Within DFT (r2SCAN), a neutral H interstitial in RuCoCu2Al6 (P3m1) (30-atom cell) is found to have a density of states within about 0.4 eV of the Fermi level of 0.314 states/eV per atom.

Within hybrid DFT (HSE06), the (100) surface plane of lanthanum tin oxide LaSnO (P4/nmm, tetragonal) (8.1-Å-thick slab) is found to have a computed band gap of 0.00 eV.

Within r2SCAN+D3(BJ), the neutral Ru vacancy in intermetallic RuRh₂Ga₃ (P3̄m1, trigonal) (36-atom supercell, elemental reference states) (remark: doubtful: it includes the strain energy of another functional's geometry) is found to have a formation energy of 0.96 eV.

The (11-20) surface of TiCrAlC (P-6m2) (7.3 Å film) was studied in r2SCAN+rVV10 (remark: doubtful), where its surface energy equals 2.49 J/m².